Computed values

PdAu₂O₄ (P4/m) was studied in r2SCAN, where its net magnetization equals 0.0 Bohr magnetons per atom.
Within PBEsol, KAuPo (Pmma) is found to have a net magnetization of 0.0 Bohr magnetons per atom.
Within PBEsol, MoSi (Pm3̄m) is found to have a net magnetization of 0.0 Bohr magnetons per atom.
Ta₇O₁₅ (I4̄m2) was studied in r2SCAN+rVV10, where its net magnetization equals 0.0 Bohr magnetons per atom.
LaHg3 (P63/mmc) was studied in r2SCAN, where its net magnetization equals 0.0 Bohr magnetons per atom.
Within r2SCAN, K₂ScTcO₆ (Fm3̄m) is found to have a net magnetization of 0.0 Bohr magnetons per atom.
Within r2SCAN+rVV10, CsAgCdSe2 (Cmme) is found to have a net magnetization of 0.0 Bohr magnetons per atom.
Within r2SCAN, SrRh₆As₄ (P6̄m2) is found to have a net magnetization of 0.0 Bohr magnetons per atom.